Calculated properties

* CaMo0.75Mn0.25O3 (Pnma), random alloy: r2SCAN+U mean magnitude of m_s(Mo) inside atomic spheres 0.72 μB, mean magnitude of m_s(Mn) inside atomic spheres 3.64 μB
* Ga2NiLa6(11-20) slab (No. 189), 2 La termination above La: r2SCAN work function φ 3.07 eV
* Bi2Mg4O9 (P-3c1), Al on Mg's site, site 4d at 1/3 2/3 0.02, in equilibrium with the phases into which the crystal would decompose: r2SCAN with HSE06 band edges (remark: further charges may be stable) E_f(q = +1, E_F = E_VBM) -1.59 eV
* monoclinic hafnium(IV) oxide, complex formed by a C-on-O substitution and a vacancy on the O sublattice (C_O–V_O): HSE06 (remark: C_O–v_O(+6) may not be converged) (+4/+6) level relative to the valence band maximum 2.35 eV, (+4/+6) level's depth below the conduction band minimum 3.33 eV
* Hf3O3N2 (Cm): r2SCAN Hf–O nearest-neighbor distance 1.99 Å, Hf–N nearest-neighbor distance 2.10 Å
* AlGa3O6 (No. 2), electron self-trapping: r2SCAN (remark: no self-trapped carrier was found) self-trapping energy E_ST 0.00 eV
* α-titanium nitride iodide (No. 59), Ti self-interstitial (Ti_i): HSE06 (remark: further charges may be stable) (+3/+4) level relative to the valence band maximum 0.46 eV, (+3/+4) level's depth below the conduction band minimum 0.08 eV, (+2/+3) level relative to the valence band maximum 0.50 eV, (+2/+3) level's depth below the conduction band minimum 0.05 eV, (+1/+2) level relative to the valence band maximum 0.52 eV, (+1/+2) level's depth below the conduction band minimum 0.02 eV
* barium sulphate (BaSO4) (No. 62), Cl-on-O substitution (Cl_O), 4c (0.19, 0.25, 0.55): r2SCAN with HSE06 band edges N_unpaired (q = +1) 0.00, N_unpaired (q = 0) 1, N_unpaired (q = -1) 0.00
* Sc2CdSe4 (No. 227), N-on-Se substitution (N_Se): r2SCAN+rVV10 with HSE06 band edges (-1/0) level relative to the valence band maximum 0.04 eV, (-1/0) level's depth below the conduction band minimum 1.31 eV
* Sr3AsN(121) slab (No. 62), 4 Sr termination above Sr, from the bulk band edges: HSE06 (remark: The ionisation energy lies outside the usual range, so it may be wrong) E_vac − E_VBM 1.95 eV
* SnPtSe(021) slab (No. 29), half a plane of Se termination above Pt, from the bulk band edges: r2SCAN electron affinity 4.93 eV
* Sr5Ti2N6 (C2/c), interstitial Ti: r2SCAN with HSE06 band edges (remark: further charges may be stable) N_unpaired (q = +4) 0.00, N_unpaired (q = +3) 1, N_unpaired (q = +1) 1, N_unpaired (q = 0) 2
* AlIn7P8 (No. 216), H interstitial defect (H_i): r2SCAN+rVV10 with HSE06 band edges (-1/+1) level relative to the valence band maximum 1.14 eV, (-1/+1) level's depth below the conduction band minimum 0.56 eV
* defect chalcopyrite ZnGa2Te4 (I-4), Te on Ga's site, site 2c at 0 0.5 0.25: r2SCAN+rVV10 with HSE06 band edges N_unpaired (q = +1) 0.00, N_unpaired (q = 0) 1, N_unpaired (q = -1) 0.00, N_unpaired (q = -2) 1, N_unpaired (q = -3) 0.00
* Pd3Y4Si(001) slab (No. 25), Y termination above Si and, on the other side, Y termination above Pd, Pd, Y, Y and Pd: r2SCAN avg. surface energy γ_s 0.96 J/m^2, average isotropic surface stress (positive = tensile) 1.1 N/m
* Sn2Cd2AsP3 (No. 5), H interstitial defect (H_i): r2SCAN+rVV10 with HSE06 band edges (0/+1) level relative to the valence band maximum 0.96 eV, (0/+1) level's depth below the conduction band minimum 0.01 eV